First-principles data

Task: estimate the vdW-DF-cx result for La2NiPtSn [Pm, No. 6] (remark: doubtful: it includes the strain energy of another functional's geometry).
Answer: energy of mixing ΔE_mix (reference states: La2Ni2Sn and La2Pt2Sn, both in space group Cmmm) -17.58 meV atom⁻¹